1. CsYTe2 (P63/mmc): r²SCAN+rVV10 E_f -1.67 eV atom⁻¹
2. Sr2Rh3 (R-3m): DFT-r2SCAN E_f -0.09 eV atom⁻¹
3. Ag3Po2 (P21/m): DFT-r2SCAN volumetric mass density 9.27 g/cm3, E_compound − E_competing phases 9 meV/atom, crystal binding energy relative to isolated atoms 2.59 eV atom⁻¹, DOS(E_F) 0.38 per eV per atom
4. Ga26BiAs27 (F-43m): r²SCANh computed E_g 0.26 eV